Computed values

monoclinic Co8Pd3 (C2/m) | EAM (force field) (remark: without LO-TO splitting) | highest Γ-point phonon frequency 267 1/cm